DFT results

the gas-phase dissociative ionization e⁻ + InMe2(hfac) → InMe(hfac) + CH3⁺ + 2 e⁻ (hfac: hexafluoroacetylacetonato) was studied in r2SCAN-D4//ωB97X-D3(BJ) (remark: not checked against measurements), where its thermodynamic energy threshold E_thr at 0 K equals 12.68 eV.